Within TM, triclinic CsVAsPS7 (P1) (remark: doubtful: it includes the strain energy of another functional's geometry) is found to have a ΔH_mix relative to CsVP2S7 (C2) and CsVAs2S7 (C2) of -1.993 meV per atom.